First-principles data

## Ag1 Cu4 Y1 in #216
DFT-r2SCAN results
cell volume per atom: 14.8 Å3/atom

## Au1 Co4 Nb1 in #216
DFT-r2SCAN results
enthalpy of formation: -0.04 eV per atom

## ordered ScHf0.5Ti0.5P2 in #10
DFT-r2SCAN results
L*: 68
CIELAB a* (+ red, − green): -1
CIELAB yellow-blue coordinate b*: -1
chroma in the CIE L*a*b* colour space: 1

## Cr4 Hf1 Sc1 in #22
DFT-r2SCAN results
orbital-resolved DOS at EF for Sc 3d (eV⁻¹ per Sc atom): 1.07
orbital-resolved DOS at EF for Hf 5d (eV⁻¹ per Hf atom): 1.39
orbital-resolved DOS at EF for Cr 3d (eV⁻¹ per Cr atom): 0.65